Computed values

[HSE06 ΔSCF on r²SCAN+rVV10 geometries] fluorinated monoclinic HfO2(001) surface with 7.6 bridging F atoms per nm², F atom (in C4F5; bonded to C, and to Hf of the surface) of reacted hexafluorobutadiene (split into C4F5 (on Hf and O) and F (on Hf)), coverage 0.95 per nm² (remark: its lab check passed, but had no case like this; one of several forms of this termination; the surface is metastable, as it has a lower form; other products may be lower): core-level F 1s binding energy (from the vacuum level of the adsorbate-free surface, calibrated to one measured line) = 693.53 eV